Q: What does r2SCAN-D4//ωB97X-D3(BJ) give for the post-reaction complex of the ligand exchange InHF2 + AlH3 → InH2F + AlH2F in the gas phase (singlet state) (remark: not checked against measurements)?
A: The enthalpy at 298 K relative to the separated reactants is -346.5 kJ/mol.

Task: estimate the r2SCAN+rVV10 result for a wurtzite Al0.67Sc0.33N(0001) film sandwiched between Ti-terminated TiN(111) electrodes under short-circuit conditions (8 cation planes thick, ordered alloy with zigzag chains of the rarer cation, rock-salt TiN strained to fit the film, abrupt single-domain model, with Ru in place of the metal of the electrode's first plane at its top interface, polarized away from the top interface, planes counted from the interface that the polarization points away from) (remark: not checked against measurements; the electrode is strained by up to 5.6%; an electrode reconstructed).
Answer: mean cation Bader charge in cation plane 7 2.23 e and mean cation Bader charge in cation plane 8 1.74 e

Task: estimate the GGA-PBEsol result for WC in P-6m2 (WC-type structure, in uniaxial strain normal to (0001), lateral lattice held).
Answer: true tensile stress (at 1.2% tensile strain) 11.4 GPa, true tensile stress (at 3% tensile strain) 27.0 GPa, true tensile stress (at 6% tensile strain) 49.0 GPa, true tensile stress (at 9% tensile strain) 66.6 GPa and true tensile stress (at 12% tensile strain) 80.8 GPa

Q: What does r2SCAN with HSE06 band edges give for vanadium incorporated on the Cu sublattice in cuprite Cu2O (remark: spin-orbit coupling matters here, and is left out; less sure for a partly filled d or f shell; this method missed its lab check)?
A: The transition level above valence band (+2/+1) is 0.44 eV and the transition level below conduction band (+2/+1) is 1.60 eV.

Task: estimate the r2SCAN+rVV10 on rev-vdW-DF2 geometries result for an ordered monolayer of the thiol C11H25NS (R-SH → RS* + H*, R = 11-aminoundecyl, H* on a surface anion) on bare monoclinic WO3(001) (3.69 molecules per nm², 2 per cell) (remark: this kind of calculation missed its lab check; such changes were mostly too negative; protons moved, so the layer isn't quite the equation's product).
Answer: change in work function on coating (the step in the vacuum level, with no band bending) -2.47 eV

Task: estimate the r2SCAN on HSE06 geometries result for vanadium (V, which isn't a vacancy) on Ti's site in anatase TiO2 in I41/amd (charge -1, spin 1, about C2v symmetry, nucleus: Ti with 6 O at 1.93 to 2.01 Å, 3.0 Å from the atom with the most spin, mean of 2 alike) (remark: hardly checked against measurements for such a metal; in a test radical the isotropic part was over 25% off the all-electron value).
Answer: isotropic ⁴⁷Ti hyperfine coupling a -2.33 MHz and axial ⁴⁷Ti hyperfine coupling b (A∥ = a + 2b) -0.09 MHz

Task: estimate the DD-RSH-CAM result for Pt on Dy's site in Dy2O3 in Ia-3 (on the 24d site with 6 O neighbours at a mean 2.28 Å).
Answer: distance from the Pt atom to its nearest neighbour, O (charge 0) 2.02 Å, displacement of the Pt atom from the lattice site (charge 0) 0.15 Å, distance from the Pt atom to its nearest neighbour, O (charge -1) 1.98 Å, displacement of the Pt atom from the lattice site (charge -1) 0.82 Å, distance from the Pt atom to its nearest neighbour, O (charge -3) 2.00 Å and displacement of the Pt atom from the lattice site (charge -3) 1.31 Å

Task: estimate the r2SCAN+rVV10//rev-vdW-DF2 result for CH2CH2I adsorbed on Ru(0001) precovered with 2.9 PF3 per nm² (1.02 nm² cell) (remark: the same calculation in rev-vdW-DF2 missed its lab check on clean surfaces; an adsorbed state may be short-lived).
Answer: formation energy (against CH4(g), HI(g) and H2(g)) 0.11 eV

Task: estimate the r²SCAN result for an O atom (bonded to 1 Ga and 2 Zn; 2.95 Å from the defect) at an O vacancy holding two H (charge +2; as one H on metal and a hydroxyl; the missing O was bonded to 2 In, 1 Ga and 1 Zn; nearest metals In at 2.2 Å, Zn at 2.2 Å, In at 2.3 Å, Ga at 2.3 Å and In at 3.4 Å) in amorphous oxide with a metal composition of In:Ga:Zn = 5:1:3 (remark: not checked against measurements; a learned potential made the glass; without the cell's charged background, about 0.2 eV higher per unit of positive charge; with the core hole its sign may differ).
Answer: initial-state O 1s binding-energy shift (relative to its element's mean in the defect-free film) -0.19 eV and initial-state O 1s binding-energy shift (relative to the same atom without the defect) 0.28 eV

Task: estimate the r2SCAN+rVV10 on rev-vdW-DF2 geometries result for an ordered monolayer of the phosphonic acid C11H23O3P (R-PO(OH)2 → RPO3H* + ½ H2, R = undec-10-enyl) on pristine (110) facet of W (molecules packed at 3.54 per nm², 1 to a cell) (remark: this kind of calculation missed its lab check; such changes were mostly too negative).
Answer: change in work function on coating -2.12 eV

Q: What does harmonic transition-state theory on RPBE//rev-vdW-DF2 give for the reaction cyclo[C(CH3)(O)CHCCCH]* → CH3C(O)CHCCCH* on Rh(100)?
A: The log10 of the forward rate constant in s⁻¹ (200 °C) is 4.2, the log10 of the forward rate constant in s⁻¹ (300 °C) is 5.9, the log10 of the forward rate constant in s⁻¹ (400 °C) is 7.1 and the log10 of the backward rate constant in s⁻¹ (300 °C) is -1.8.

Q: What does ωB97M-V/C-PCM//B3LYP-D4 give for the aqueous cleavage of the Si-N bond of SiF3-N(SiH3)2 (a cluster model of silicon nitride) by F⁻ (6 further explicit waters, etchant at 1 mol/L, associative path) (remark: this method missed its lab check)?
A: The Gibbs energy of the reactant complex relative to the separated reactants (25 °C) is 25.6 kJ/mol, the Gibbs energy of the first intermediate relative to the separated reactants (adduct, 25 °C) is -33.4 kJ/mol, the Gibbs energy of the second transition state relative to the separated reactants (Si-O forms, 25 °C) is -13.1 kJ/mol, the Gibbs energy of the second intermediate relative to the separated reactants (adduct, 25 °C) is -27.6 kJ/mol, the Gibbs energy of the third transition state relative to the separated reactants (2 H transfers, 25 °C) is 11.1 kJ/mol and the Gibbs energy of the third intermediate relative to the separated reactants (adduct, 25 °C) is -38.9 kJ/mol.

Q: What does BEEF-vdW on rev-vdW-DF2 geometries give for an ordered monolayer of the phosphonic acid C10H6F17O3P (R-PO(OH)2 → RPO3* + H2, R = 1H,1H,2H,2H-perfluorodecyl) on pristine (111) facet of Au (molecules packed at 2.29 per nm², 1 to a cell) (remark: this kind of calculation missed its lab check; such changes were mostly too negative; without the herringbone reconstruction)?
A: The change in work function on coating is 1.87 eV.

Q: What does LAK on r2SCAN geometries give for an H atom (neighbours In at 1.79 Å (which has 4 O); nearest O at 2.47 and 2.52 Å) at an O vacancy with one H 2.7 Å away (charge -1; as H on metal; the missing O was bonded to 2 In and 2 Zn; the metals nearest to the vacant site are In at 1.7 Å, Zn at 1.9 Å, In at 2.0 Å, Zn at 2.7 Å and Ga at 3.6 Å) in amorphous oxide with a metal composition of In:Ga:Zn = 5:1:6 (remark: such values missed their lab check, which had only other elements; a learned potential made the glass; it may ionize in a larger cell; metals trap two of the electrons, and in HSE06 such forms are almost never as stable as charge +1)?
A: The quadrupole coupling C_Q of ²H is 0.045 MHz and the field-gradient asymmetry η is 0.15.

Task: estimate the PBEsol on HSE06 geometries result for the Sc–C complex (Sc_Hf–C_O) in HfO2 in Pca2_1 (charge 0, spin 1/2, on the O site with 3 Hf at a mean 2.10 Å, about C1 symmetry, nucleus: Sc with 6 O at 2.05 to 2.31 Å and 1 C at 2.21 Å, part of the defect, 2.21 Å from the atom with the most spin) (remark: transition-metal guests' couplings missed their lab check; this charge is never the stable one; the electron may be partly the host's own).
Answer: isotropic ⁴⁵Sc hyperfine coupling a -2.75 MHz and axial ⁴⁵Sc hyperfine coupling b (A∥ = a + 2b) 2.28 MHz

Task: estimate the HSE06 on r2SCAN geometries result for an O atom (bonded to 2 Ga and 1 Zn; to 1 In, 2 Ga and 1 Zn without the defect; 3.11 Å from the defect) at an O vacancy with one H 4.2 Å away (charge -1; as H on metal; the missing O was bonded to 2 In and 1 Zn; the metals nearest to the vacant site are In at 1.6 Å, In at 1.8 Å, Zn at 2.2 Å, Zn at 2.6 Å and In at 3.4 Å) in amorphous InGaZnO4 of low density (5.24 g/cm³) (remark: such values missed their lab check; a learned potential made the glass; metals trap two of the electrons, and in HSE06 such forms are almost never as stable as charge +1).
Answer: quadrupole coupling C_Q of ¹⁷O 4.49 MHz

Q: What does DD-RSH-CAM give for Bi on Ga's site in GaAlSb2 in P-4m2 (an ordered alloy) (remark: spin-orbit coupling matters here, and is left out; a charge may not be stable)?
A: The transition level above valence band (+2/+1) is 0.13 eV and the transition level below conduction band (+2/+1) is 1.03 eV.

Q: What does GGA-PBEsol give for a 6-atom Fe cluster on bare RuO2(110) (unreacted with the surface) (remark: the same calculation in r2SCAN+rVV10 missed its lab check; rests on an intact structure that is metastable against reacting with the surface; the slab's magnetism may be an artefact)?
A: The energy of the heaped or upright form less the flat-lying form is 0.25 eV.

Task: estimate the r²SCAN result for the Mn–Li complex (Mn_Ga–Li_Ga) in wurtzite GaN (defect charge -2, Cs point symmetry).
Answer: mean distance from Li to 3 N neighbours (for the defect's Li) 2.018 Å and net spin moment 4 μB

Q: What does harmonic transition-state theory on r2SCAN+rVV10//rev-vdW-DF2 give for the reaction SiHI2* → SiI2* + H* on Ru/Si-terminated CsCl-type RuSi(110) precovered with 14.4 F per nm² (0.97 nm² of surface per periodic cell) (remark: the same calculation in rev-vdW-DF2 missed its lab check on clean surfaces' barriers; the surface itself rearranges; the layer rearranges into a lower form than its reference; an adsorbed state may be short-lived; the layer has a lower arrangement that the search missed; the search may have missed a lower arrangement of the layer; may include a further rebuilding of the surface; the layer is metastable; only an estimate, as no saddle converged; may be too fast, as any rise to the separated fragments isn't counted)?
A: The log10 of the backward rate constant in s⁻¹ (300 °C, per site at unit coverages) is 1.0.

Task: estimate the r2SCAN+rVV10 result for the reaction O-H* + Ga(acac)3 → O-Ga(acac)2* + Hacac (first ligand exchange) on hydroxyl-covered β-Ga2O3(010) surface bearing 5.8 terminal and 5.8 bridging OH groups nm⁻² (cell cross-section 1.37 nm² parallel to the surface) (remark: this method missed its lab check on barriers).
Answer: activation barrier (from the adsorbed state) 0.86 eV, transition-state energy (relative to the separated reactants) -0.57 eV and reverse barrier (from the adsorbed state) 0.92 eV

Task: estimate the HSE06 ΔSCF on r2SCAN+rVV10 geometries result for a surface O atom (bonded to H and 2 Al, and to W of the adsorbate; donating an H bond to O; 1.3 Å below the adsorbate-free surface's top heavy atom) beside intact adsorbed W(NtBu)2(NMe2)2 on OH-terminated amorphous Al2O3 (7.2 OH nm⁻²) (areal coverage of 0.45 per square nanometer) (remark: its lab check passed, but had no case like this; one small patch, and a learned potential made the glass; the surface is metastable, as it has a lower form; at best metastable, as a reacted form is lower).
Answer: core-level O 1s binding energy (from the vacuum level of the adsorbate-free surface, calibrated to one measured line) 537.16 eV and core-level O 1s binding-energy shift (relative to the substrate's own line) 1.17 eV

Q: What does LAK on r2SCAN geometries give for a Ga atom (bonded to 4 O at 1.81 to 1.89 Å) (the lower in coupling of 2 such) in amorphous In-Ga-O with In:Ga = 1:5 (non-defective cell, melt-quench realization 3) (remark: such values missed their lab check; a learned potential made the glass; the sign means little, as η is near 1)?
A: The quadrupole coupling C_Q of ⁷¹Ga is -18.1 MHz.

Q: What does r2SCAN+rVV10 give for a top Sc atom (originally bonded to 6 F) carrying 2 NH3 on ScF3(100) at its sixfold site (1.62 nm² cell) (remark: a state may be metastable)?
A: The Bader charge of the Sc atom is 2.23 e, the total Bader charge of the ligands is 0.19 e, the outward displacement of the Sc atom is -0.23 Å, the length of the Sc atom's shortest bond to the surface is 1.99 Å and the number of the Sc atom's remaining bonds to the surface is 5.

Task: estimate the PBEsol ΔSCF on r2SCAN+rVV10 geometries result for a Cl atom (in Cl3Ti; bonded to Ti; Cl-Ti 2.21 Å) of the adsorbed product of the step TiCl4 → TiCl3* + Cl* on clean (100)-oriented MgO surface (areal coverage of 0.71 per square nanometer) (remark: its lab check passed, but had no case like this; the product may have lower forms).
Answer: core-level Cl 2p3/2 binding energy (from the vacuum level of the adsorbate-free surface, calibrated to one measured line) 203.33 eV

Task: estimate the LDA result for vacancy-compensated La-doped Pca2₁ HfO2 (La on 12.5% of cation sites, vacancies on 3.12% of O sites) with the dopants filling adjacent cation planes normal to b in turn (σ = 0, Hf28La4O62 supercell) (remark: not checked against measurements).
Answer: Hill bulk modulus 214 GPa and Hill shear modulus 88 GPa

Q: What does transition-state theory with Eckart tunneling on ωB97M-V//ωB97X-D3(BJ) give for the gas-phase protolysis Ti(NH2)2Cl2 + NH3 → Ti(NH2)3Cl + HCl (remark: this method missed its lab check on rates)?
A: The log10 of the rate constant in cm³ molecule⁻¹ s⁻¹ (100 °C, high-pressure limit) is -21.7, the log10 of the rate constant in cm³ molecule⁻¹ s⁻¹ (200 °C, high-pressure limit) is -19.9, the log10 of the rate constant in cm³ molecule⁻¹ s⁻¹ (300 °C, high-pressure limit) is -18.8 and the log10 of the rate constant in cm³ molecule⁻¹ s⁻¹ (400 °C, high-pressure limit) is -17.9.

Task: estimate the collision theory for hard spheres 5 Å across result for the gas-phase ligand exchange AlH(CH3)2 + Al(N(CH3)2)3 → Al(N(CH3)2)(CH3)2 + AlH(N(CH3)2)2 (remark: not checked against measurements; no saddle was found, and the real rate may be far lower; the pair may be trapped as a complex).
Answer: log10 of an upper bound on the rate constant in cm³ molecule⁻¹ s⁻¹ (100 °C, high-pressure limit) -9.5, log10 of an upper bound on the rate constant in cm³ molecule⁻¹ s⁻¹ (200 °C, high-pressure limit) -9.4, log10 of an upper bound on the rate constant in cm³ molecule⁻¹ s⁻¹ (300 °C, high-pressure limit) -9.4 and log10 of an upper bound on the rate constant in cm³ molecule⁻¹ s⁻¹ (400 °C, high-pressure limit) -9.3

Q: What does HSE give for a near-interface hydrogen interstitial in SiO2/4H-SiC(11-20) (site in a-SiO2 at 4.3 Å from interface no. 1, bound to 1 O in the +1 state and to 1 Si in the -1 state) (remark: one site in one model; a metastable level; its rebonding leaves an atom further out short of a bond; the H stays a proton, with its electrons on the stack's own atoms; this method missed its lab check)?
A: The transition level above valence band of 4H-SiC (0/-1) is 2.13 eV, the transition level below conduction band of 4H-SiC (0/-1) is 1.00 eV, the transition level above valence band of amorphous SiO2 (0/-1) is 4.45 eV and the transition level below conduction band of amorphous SiO2 (0/-1) is 3.03 eV.

Task: estimate the DD-r2SCAN result for F incorporated on the O sublattice in wurtzite BeO in P6_3mc (spin magnetic moments of 0 and 1 μB in charge states -1 and -2, respectively) (remark: one charge is never the lowest (negative U)).
Answer: transition level above valence band (-1/-2) 10.65 eV and transition level below conduction band (-1/-2) 1.06 eV

Task: estimate the TASK on r2SCAN geometries result for 4H-SiC (P63mc) with V on 2.78% of the C sites (1.3×10²¹ cm⁻³) (periodic array of neutral dopants, site beside 4 Si (hexagonal), at the undoped r2SCAN lattice, site symmetry m, no spin-orbit coupling) (remark: not checked against measurements; another form is close in energy, and other methods may prefer it).
Answer: computed mean energy of the second-lowest majority-spin impurity band in the gap (above the valence band edge) 0.70 eV, computed bottom of the second-lowest majority-spin impurity band in the gap (above the valence band edge) 0.51 eV, computed top of the second-lowest majority-spin impurity band in the gap (above the valence band edge) 0.95 eV, filling of the second-lowest majority-spin impurity band in the gap 100 %, share on V of the second-lowest majority-spin impurity band in the gap 51 % and share on V's neighbors of the second-lowest majority-spin impurity band in the gap 18 %

Q: What does HSE give for Ga replacing Si near the interface of Si4O5N2 on Si(001) (at a depth of 1.6 Å in amorphous Si4O5N2 from interface 2, with 1 N and 3 O nearest neighbors) (remark: one site in one model)?
A: The net spin moment (charge state -1) is 0.00 μB, the length of the Ga atom's shortest bond, to O (charge state -1) is 1.789 Å and the intrinsic atomic orbital (IAO) charge of the Ga atom (charge state -1) is 1.12 e.